First-principles data

compound  space group  system  method  remark  result
α-cristobalite SiO2(101) surface with 4.9 single silanol groups per nm²  -  band of the Si-O stretch of OH bonded to Ga and Si (one mode per cell) at the reacting site after the step O-SiMe3* + GaMe3 → O-GaMe2* + SiMe4 (earlier: SiMe3(NMe2) binds at O-H and loses NMe2 as HNMe2), simulation cell of 1.6 nm²  rev-vdW-DF2  such values missed their lab check in r2SCAN+rVV10; the product may have lower forms  harmonic normal-mode frequency 833 1/cm
Al4Sb3As  P-43m  S on As's site, an ordered alloy, in the growth that favours it most, with chemical potentials relative to the elements of -2.1 eV for S and -1.22 eV for As  r2SCAN+rVV10 with HSE06 band edges + a hydrogenic model with r2SCAN's band mass  not checked against measurements  ΔEf(q = 0) with the Fermi energy at the VBM 1.42 eV
solid Tm(C2H12B2N)3(thf) (C2H12B2N has SMILES [BH3-][N+]([BH3-])(C)C)  -  molecular crystal, space group P21/c, Z = 4 in the primitive cell  rev-vdW-DF2  this method missed its lab check on differences between like compounds  zero-point contribution to ΔH_sub -1.8 kJ mol⁻¹
Cu(100) with adsorbed Mo(CO)6 and no other surface species or termination layer  -  associative (non-dissociative) adsorption at 0.99 nm⁻²  r2SCAN+rVV10  this method missed its lab check; at best metastable, as a reacted form is lower in r2SCAN+rVV10  energy of adsorption, negative when adsorption is favorable -0.92 eV
the reaction PtCl2(CO)2* → PtCl2(CO)* + CO* on Si-terminated PtSi(011) (axes b < a < c) precovered with 5.7 Cl per nm²  -  1.58 nm² cell  harmonic transition-state theory on optB88-vdW//rev-vdW-DF2  the same calculation in rev-vdW-DF2 missed its lab check on clean surfaces' barriers; the saddle has no imaginary mode on a rigid slab; the surface itself rearranges; the layer rearranges into a higher form than its reference, and a lower one may exist; may be too fast, as any rise to the separated fragments isn't counted  log10(kf/s⁻¹) at 200 °C -0.3; log10(kf/s⁻¹) at 300 °C 1.8; log10(kf/s⁻¹) at 400 °C 3.2; log₁₀ of the reaction probability per gas-surface collision at 300 °C, without blocking by the layer -10.4
insertion reaction Si(CH3)4 + SiF2 → CH3Si(CH3)2SiF2CH3 in the gas phase  -  -  PBE0-D3(BJ)//ωB97X-D3(BJ)  the same calculation in ωB97M-V missed its lab check on activation energies  ΔH‡ (298 K, singlet path, vs. separated reactants) 112.8 kJ mol⁻¹
Sc in place of one Si atom in the top plane of the Si-terminated TaSi2(10-12) surface  -  -  rev-vdW-DF2  this method missed its lab check on pure metals  substitution energy of Sc for Si relative to bulk Sc and bulk Si 0.44 eV; impurity segregation energy, E(this site) − E(same site type 4.2 Å deep) -0.81 eV
*Al(C2H5)F → *Al(C2H5) + *F on Ni2Al3(10-11) (Al-terminated)  -  -  rev-vdW-DF2  this method missed its lab check  transition-state energy relative to the adsorbed reactant 0.16 eV
Ga2O3 in the amorphous state  -  O atom (bonded to 2 Ga at 1.79 to 1.83 Å), no defects, quench #5  r2SCAN with semicore states  such values missed their lab check; a learned potential made the glass  ¹⁷O quadrupolar coupling constant C_Q 5.51 MHz
chd adsorbed on Ru(0001) precovered with 1.9 chd per nm²  -  1.59 nm² cell, chd: 1,3-cyclohexadiene  r2SCAN+rVV10//rev-vdW-DF2  the same calculation in rev-vdW-DF2 missed its lab check on clean surfaces; the clean surface's cell may differ in width  shift in adsorption energy vs. the clean surface (positive if weaker) 0.59 eV
AlN  P63mc  cleavage on the (10-14) plane, wurtzite structure, cut between atomic planes 0.38 Å apart, with Al outermost on both sides  r²SCAN  -  cohesive stress at a rigid separation of 0.15 Å 27.3 GPa; cohesive stress at a rigid separation of 0.3 Å 42.9 GPa; cohesive stress at a rigid separation of 0.45 Å 50.6 GPa; cohesive stress at a rigid separation of 0.6 Å 53.1 GPa; cohesive stress at a rigid separation of 0.8 Å 51.3 GPa; cohesive stress at a rigid separation of 1.05 Å 44.6 GPa
zinc blende InP  -  complex formed by P on the In site and a substitutional Sn impurity at the In site, net charge +1 e  r²SCAN  -  Bader charge on a single P atom at 1.8 Å from the defect centre -0.73 e; Bader charge on a single P atom at 2.2 Å from the defect centre 0.00 e; q_Bader(P) averaged over 2 atoms 2.5 Å from the defect center -0.57 e; Bader charge on a single P atom at 3.3 Å from the defect centre -0.58 e; q_Bader(In) averaged over 2 atoms 3.5 Å from the defect center 0.83 e; Bader charge on a single In atom at 3.9 Å from the defect centre 0.81 e
AlCl adsorbed on the Rh (100) facet  -  -  r2SCAN+rVV10//rev-vdW-DF2  the same calculation in rev-vdW-DF2 missed its lab check on binding energies  adsorption free energy in the harmonic approximation at 200 °C and 10 Pa -3.20 eV; adsorption free energy in the harmonic approximation at 300 °C and 10 Pa -2.96 eV; adsorption free energy in the harmonic approximation at 400 °C and 10 Pa -2.73 eV
RuAl(110) with 9.0 F per nm² on its terrace  -  etch step *RuF4 + *F → RuF5(g) (the Ru is an adatom, and takes F from the terrace), 1.00 nm² cell  r2SCAN+rVV10  not checked against measurements; other bonds change too; r2SCAN+rVV10's magnetism here may be an artefact; the initial surface has a lower form; the open-shell product is less sure  reaction energy to the separated products 5.26 eV
tetragonal AlInP2  P-4m2  substitutional C impurity at the In site, Δμi = 0 for all elements, relative to the elemental phases  HSE  not checked against measurements  formation energy with the Fermi level at midgap 4.79 eV; energetically most favorable charge state, Fermi level halfway between VBM and CBM 1 e; ΔEf(q = +1) with the Fermi energy at the VBM 3.66 eV; ΔEf(q = 0) with the Fermi energy at the VBM 5.06 eV; ΔEf(q = -1) with the Fermi energy at the VBM 6.57 eV
3C-SiC  -  substitutional Ti impurity at the C site, charge state +1, 1 unpaired electron, off-center Ti, resembling a vacancy-interstitial pair, phonon-carrier scattering neglected, defect concentration 1×10²⁰ cm⁻³  r2SCAN + T-matrix and Boltzmann transport  this method missed its lab check on dopants that give free carriers; the defect's scattering is probably a little low; leaves out scattering by the defect's spin or reorientation; may not be converged in the phonon mesh  κL (300 K, defect IFC perturbation only) 221 W/mK
ZrO2 (polar orthorhombic, No. 29) doped with Y and W on 6.25% and 3.12% of the cation sites respectively  -  zero stress, one Zr29Y2WO64 special quasirandom structure (SQS)  r²SCAN  -  average clamped static dielectric constant 26.9; static dielectric tensor component ε11 at fixed strain, with 1 along the long axis a 22.3; static dielectric constant along b at fixed strain 29.4; static dielectric constant along the polar c axis at fixed strain 28.9
Mo(110)-(2×1) with 0.5 ML of O in threefold hollow sites  -  O atom (in C4H10O3P; bonded to H and P; donating an H bond to O) of reacted BuPO3H2 (split into C4H10O3P (on Mo) and H (on O)), surface coverage 0.55 nm⁻²  PBEsol ΔSCF on r2SCAN+rVV10 geometries  its lab check passed, but had no case like this; other products may be lower  BE(O 1s) relative to the Fermi edge with single-line experimental calibration 533.34 eV
V_S–Cl pair near the amorphous SiO2/1L MoS2 heterointerface  -  1.5 Å from interface 1 in monolayer MoS2  HSE06+D3(BJ)  one site in one model  integrated spin density in charge state 0 1 μB; shortest bond length of the Cl atom, to Mo, charge state 0 2.470 Å; Q(Cl) from IAO analysis, charge state 0 -0.19 e; largest atomic Hirshfeld spin population, on Mo, charge state 0 0.71 μB
near-interfacial O_i defect in an a-HfO2/a-In2O3 stack  -  1.0 Å deep in a-In2O3 from interface 1, coordination 1 Hf + 2 In (q = +2), 2 Hf + 2 In (q = -2)  r²SCAN  one site in one model; the glass itself may hold the carrier; the defect moves or rebonds away from this site; not converged with the cell's size; its depth differs with its charge; the same calculation in HSE06 missed its lab check  (0/-2) charge transition level above the VBM of amorphous In2O3 0.85 eV
a-In–Ga–Zn–O with cation ratio In:Ga:Zn = 10:1:1  -  In atom (bonded to 4 O and 1 H; to 5 O without the defect; 2.02 Å from the defect) at an O vacancy holding one H (charge +1; as H on metal; the missing O was bonded to 4 In; nearest metals In at 2.1 Å, In at 2.1 Å, In at 2.5 Å, In at 2.9 Å and Zn at 3.7 Å)  r²SCAN  not checked against measurements; a learned potential made the glass; without the cell's charged background, about 0.2 eV higher per unit of positive charge; with the core hole its sign may differ  initial-state ΔBE(In 1s) vs. the In mean in the defect-free film 0.52 eV; initial-state ΔBE(In 1s) vs. the same atom without the defect 0.52 eV
Ti(CH3CH(CH3)O)4 adsorbed on Si-terminated C54-TiSi2(111) precovered with 4.4 I per nm²  -  A = 1.82 nm²  rev-vdW-DF2  this method missed its lab check on clean surfaces; it binds differently on the clean surface  shift in adsorption energy vs. the clean surface (positive if weaker) 1.16 eV
a-In–Ga–Zn–O with cation ratio In:Ga:Zn = 3:2:1  -  O atom (neighbours Ga at 1.85 Å (which has 4 O), Zn at 1.90 Å (4 O), In at 2.17 Å (6 O)), undefected host, quenched structure no. 4, broadening width 1 eV, energies corrected to reproduce the experimental peak in ZnO  r2SCAN with a full core hole  such values missed their lab check; a learned potential made the glass  E_onset (O K-edge, σ = 0.25 Mb) 531.88 eV; O K-edge absorption centroid position in the 528–548 eV window 538.62 eV; location of the 1st of 2 maxima in the O K-edge absorption cross-section 533.3 eV; O K-edge NEXAFS peak energy (2nd peak out of 2) 537.3 eV
orthorhombic Ni2Si  Pnma  Hf diffusing by the vacancy mechanism, at a Ni lattice site with a paired Ni vacancy, cell axes ordered b < a < c, rich limits bounded by the pure elements or by spontaneously forming vacancies, no competing compounds included  r²SCAN  this method missed its lab check; diffusion in real samples may be far faster  Q with thermal equilibrium vacancies (Ni-rich limit) 2.69 eV; Q with thermal equilibrium vacancies (Si-rich limit) 1.90 eV
amorphous In-Ga-Zn oxide (In:Ga:Zn = 1:3:6)  -  defect-free  HSE06 ΔSCF on r2SCAN geometries  such values missed their lab check; a learned potential made the glass  change in mean BE(O 1s) − BE(Ga 2p), quenched minus crystalline β-Ga2O3, mean of 8 quenched samples -0.22 eV; Δ⟨BE(O 1s) − BE(Ga 2p)⟩ vs. crystalline β-Ga2O3, lowest of 8 quenched samples -0.30 eV; shift of the mean BE(O 1s) − BE(Ga 2p) versus crystalline β-Ga2O3, maximum over 8 quenched samples -0.15 eV; 1σ spread of the change in the mean binding energy difference (O 1s − Ga 2p) across 8 quenched samples 0.05 eV; sample-averaged shift (8 quenched samples) in the mean O 1s minus In 3d binding-energy difference, referenced to crystalline In2O3 0.19 eV; change in the average core-level binding-energy difference O 1s minus In 3d from crystalline In2O3, minimum among 8 quenched samples 0.01 eV
amorphous InGaZnO4  -  O atom (bonded to 2 Ga and 1 Zn; 3.21 Å from the defect) at an O vacancy with one H 2.1 Å away (charge -1; as H on metal; the missing O was bonded to 1 Ga and 2 Zn; the metals nearest to the vacant site are Zn at 1.4 Å, Ga at 1.6 Å, Zn at 2.8 Å, Zn at 3.4 Å and Zn at 3.6 Å)  r²SCAN  such values missed their lab check; a learned potential made the glass; metals trap two of the electrons, and in HSE06 such forms are almost never as stable as charge +1; the sign means little, as η is near 1  ¹⁷O quadrupolar coupling constant C_Q -2.88 MHz; electric field gradient asymmetry parameter 0.95
gas-phase silylation Ni(CH2CHCH2)Cp + SiHCl3 → Ni(SiCl3)Cp + CH3CHCH2  -  -  PBE0-D3(BJ)//ωB97X-D3(BJ)  not checked against measurements  ΔH‡(298 K) relative to separated reactants on the triplet surface 66.1 kJ mol⁻¹
MgAl2O4 in the amorphous state  -  one H2 molecule, lowest-energy solute site in one amorphous cell, centred 2.65 Å from the nearest atom of the solute-free host, minimum solute–host separation r(H–O) = 2.46 Å  r2SCAN+rVV10  not checked against measurements; a learned potential made the glass  E(host + dissolved gas) − E(host) − E(free gas) -0.04 eV; zero-point energy correction to the solution energy 0.10 eV
formation of SiCl3* and iPr-amd* from SiCl3N(C(CH3)(NCH(CH3)2))(CH(CH3)2)* on the CoSi2(110) surface terminated by Co and Si atoms  -  iPr-amd: N,N'-diisopropylacetamidinate  optB88-vdW//rev-vdW-DF2  the same calculation in rev-vdW-DF2 missed its lab check; a lower, chelated state may have been missed; only an estimate, as no saddle converged  transition-state energy relative to the adsorbed reactant 1.03 eV
a-InZnO (In:Zn = 1:1)  -  In atom (neighbours O at 2.09, 2.10, 2.15, 2.15 and 2.20 Å; nearest metal Zn at 2.99 Å; 2.35 Å from the defect) at an O vacancy (charge +2; the missing O was bonded to 4 In; nearest metals In at 2.2 Å, In at 2.3 Å, In at 2.4 Å, In at 2.8 Å and Zn at 3.2 Å)  r²SCAN  such values missed their lab check, which had only other elements; a learned potential made the glass  QCC C_Q for In-115 337 MHz; electric field gradient asymmetry parameter 0.01
OH⁻-mediated Ti–O bond scission in the TiO2 model cluster Ti(OH)3-OTi(OH)3 in water  -  1 further explicit water, etchant at 1 mol/L, hydrolysis  PBE0-D3(BJ)/SMD//B3LYP-D4  this method missed its lab check; includes the metal's uptake of water; the metal may hold too few waters; with so few waters the separated reactants lie too high, so the etchant seems too reactive; forms with a further bridge, which can be much lower, were left out  Gibbs free energy of the reactant complex relative to the separated reactants at 25 °C -66.5 kJ mol⁻¹; Gibbs free energy of activation for Ti–O bond cleavage at 25 °C relative to the separated reactants -33.3 kJ mol⁻¹; product-complex free energy at 25 °C, referenced to the free reactants -45.8 kJ mol⁻¹
the aqueous cleavage of the Si-Si bond of SiF3-SiF3 (a cluster model of silicon) by OH⁻  -  3 further explicit waters, etchant at 1 mol/L, associative path  LC-ωPBE-D3(BJ)/SMD//B3LYP-D4  this method missed its lab check; in ωB97M-V/SMD it lies below a neighboring minimum, so is no barrier from that side  Gibbs energy of the fourth transition state relative to the separated reactants (Si-O forms and 2 H transfers, 25 °C) -87.2 kJ/mol